{"compound": "cubic Hf3N4", "space_group": "I-43d", "system": "-3% uniaxial strain along [110]", "method": "r²SCAN", "lowest q = 0 optical phonon frequency ν_opt (minus sign if imaginary) [cm-1]": 91.93}